Computed values

1. beta-Ga2O3 [C2/m], Ge(Ga)–Fe(Ga) pair, charge 0, spin 2, on the Ga site with 4 O at a mean 1.84 Å and the Ga site with 6 O at a mean 2.00 Å, about C1 symmetry, nucleus: Fe with 6 O at 2.00 to 2.20 Å, part of the defect and with the most spin: hybrid DFT (HSE06) (remark: transition-metal guests' couplings missed their lab check; the orbital term is left out, and may be large) ⁵⁷Fe hyperfine coupling constant A1 (principal values A1, A2, A3 in order of increasing magnitude) -9.57 MHz, intermediate-magnitude eigenvalue of the iron-57 hyperfine A-tensor -25.1 MHz, largest-magnitude principal component of A(⁵⁷Fe) -28.9 MHz, core-polarization contribution to the ⁵⁷Fe isotropic hyperfine coupling constant -31.3 MHz